Calculated properties

- bare silicon (001) surface with a 2×1 reconstruction, band of the Si-Si stretch of SiH3 bonded to Si (one mode per cell) at the reacting site after the step Si2H6(g) → Si2H5* + H* (at the two atoms of one dimer (bare Si and bare C)), A<sub>cell</sub> = 2.4 nm²: r²SCAN+rVV10 (remark: not checked against measurements; this method's intensities are noisy on Si and Ge, and weak ones by twofold or more; the product may have lower forms) I<sub>IR</sub> per cell (E ⊥ surface) 3.5 km/mol
- Ga-Zn-O in the amorphous phase (Ga:Zn at. ratio 2:1), Ga atom (bonded to 4 O at 1.83 to 1.90 Å) (the 2nd highest in coupling of 3 such), defect-free, melt-quenched sample 1: DFT (r2SCAN) (remark: such values missed their lab check; a learned potential made the glass; the sign means little, as η is near 1) ⁷¹Ga quadrupolar coupling constant C_Q -10.9 MHz, η (EFG) 0.91
- Cu on the W site at the (112)[1-10] symmetric tilt grain boundary in C11b WSi<sub>2</sub>, Γ = 1/0.82 atoms/nm²: RPBE (remark: not checked against measurements) change in Griffith work of interfacial separation per solute atom (Rice-Wang, negative if embrittling), solute at the energetically preferred site on either fracture surface -1.93 eV
- aqueous cleavage of the Si-O bond of Si(OH)-O at a bridgehead of the cage Si(OSiH2O)3SiH (a cluster model of SiO2) by acid hydrolysis with H3O⁺, 1 M etchant, 3 more waters treated explicitly, associative channel: LC-ωPBE-D3(BJ)/SMD//B3LYP-D4 (remark: this method missed its lab check; the change with temperature is unreliable; probably too high, as the hydronium must stay beside the bond) log10 of the reaction rate per bond in 1/s from the Eyring equation at 80 °C with 1 M etchant -2.1, log10 of the reaction rate per bond in 1/s from the Eyring equation at 160 °C with 1 M etchant -1.4